Computed values

At the transition-state theory on optB88-vdW//r²SCAN+rVV10 level, the reaction O-[C3H9Si]* + Hf(NEtMe)4 → O-Hf(NEtMe)3* + [C3H9Si]NEtMe (Hf(NEtMe)4 = tetrakis(ethylmethylamido)hafnium) at a full inhibitor layer of (dimethylamino)trimethylsilane (bound by SiMe3(NMe2) + H* → SiC3H9* + C2H7N; 2.8 per nm²) on OH-terminated amorphous SiO2 (4.1 OH nm⁻²) (lateral cell area 1.45 nm², under 10 Pa of gas) (remark: not checked against measurements; a higher saddle may lie on the way; from a constrained structure, not a true saddle; one patch of a glass that a learned potential made; the slab has a lower form; with estimated vibrations) shows a log10 of the net rate per site in s⁻¹, ignoring competing reactions (150 °C) of -28.6, a log10 of the net rate per site in s⁻¹, ignoring competing reactions (250 °C) of -24.7 and a log10 of the net rate per site in s⁻¹, ignoring competing reactions (350 °C) of -21.9.